Calculated properties

[PET-OMAD-S (machine-learned potential)] tetragonal PbLi2GeS4 (space group I-42m, No. 121), ε_[001] = +1.2%, uniaxial: strain energy Es = 0.243 meV per atom, axial stress under uniaxial loading (tensile positive) = 0.330 GPa
[PBEsol on HSE06 bands + spin-orbit coupling] MgAg2SiS4 (space group P-42m): electron mobility averaged over all directions at 300 K = 173.2 cm²/Vs, electron mobility in the ab plane at 300 K = 162.2 cm²/Vs, μn (∥ c, T = 300 K) = 195.0 cm²/Vs, p-type carrier mobility at 300 K (orientational average) = 30.28 cm²/Vs, μh,ab (300 K) = 35.73 cm²/Vs, c-axis μp at 300 K = 19.38 cm²/Vs
[PET-OMat-S (machine-learned potential)] trigonal Al3As2Sb (space group P3m1, No. 156): lowest q = 0 optical phonon frequency ν_opt (minus sign if imaginary) = 51.70 cm-1, average κL at 300 K = 31.04 W/m-K, phonon thermal conductivity κph in the plane normal to c at 300 K = 35.66 W/m-K, lattice thermal conductivity in the c direction at 300 K = 21.79 W/m-K, κl,avg (300 K, no isotope scattering) = 31.36 W/m-K
[rev-vdW-DF2] tetragonal Zn4WTi (space group P4/mmm, No. 123): D(E) averaged from about 0.2 eV below to about 0.2 eV above EF = 0.470 states/eV per atom